* CaScS$_{2}$ (R$\bar{3}$m): r2SCAN bulk modulus K 82 GPa
* C5H6N2O4 (P-1): r2SCAN+rVV10 bulk modulus K 18 GPa
* SrRuO$_{4}$ (I4$_{1}$/amd): r2SCAN bulk modulus K 65 GPa
* Cu$_{2}$ZnNiTe$_{4}$ (I$\bar{4}$2m): r2SCAN+rVV10 bulk modulus K 58 GPa
* wurtzite BeS (P6$_{3}$mc): r2SCAN bulk modulus K 97 GPa [expt.: BeS (F-43m): bulk modulus = 105 GPa]
* V$_{4}$AuGeC$_{2}$ (P$\bar{6}$m2): r2SCAN bulk modulus K 201 GPa
* IrIn$_{2}$ (I4/mcm): r2SCAN bulk modulus K 92 GPa
* La$_{6}$Mg$_{23}$C (Fm$\bar{3}$m): r2SCAN bulk modulus K 41 GPa